Q: What does PBEsol give for YTlS2 [R-3m] (on the lattice of YTlSe2)?
A: The lowest optical phonon at the zone centre (negative if imaginary) is 32.21 cm⁻¹, the mean electronic relative permittivity is 7.007, the long-wavelength refractive index (mean over directions) is 2.647 and the birefringence (extraordinary less ordinary index) is 0.112.

Q: What does PET-OMAD-S (machine-learned potential) give for ZnAgAu2 [P4/mmm] (external pressure of 4 GPa) (remark: without LO-TO splitting)?
A: The highest zone-center phonon is 192 cm-1.

Q: What does AM05 give for Cu4Mg4SrBa [Cmmm] (remark: doubtful: it includes the strain energy of another functional's geometry)?
A: The energy of mixing from BaMg2Cu2 and SrMg2Cu2 in the I4/mmm structure is 2.676 meV/atom.

Task: estimate the PET-MAD-S 1.6+D3(BJ) (machine-learned potential) result for TiMgF6 [Fm-3m].
Answer: formation energy -3.8 eV/atom

Q: What does PBEsol give for YNa3O3 [Pm-3m] (remark: without LO-TO splitting)?
A: The highest zone-center phonon is 391 cm-1.

Task: estimate the LDA (VWN) result for PdMoZr2 [P4/mmm] (using the Ta2MoPd cell parameters).
Answer: calculated band gap 0.0 eV

Task: estimate the HSE06 result for hexagonal Gd2O3 [P-3m1] (-3.6% biaxial strain in the (10-10) plane).
Answer: lowest optical phonon at the zone centre (negative if imaginary) 109.8 cm⁻¹

Task: estimate the LDA result for Cu3VS2Te2 [Cmm2] (remark: doubtful: it includes the strain energy of another functional's geometry).
Answer: formation energy -0.4 eV/atom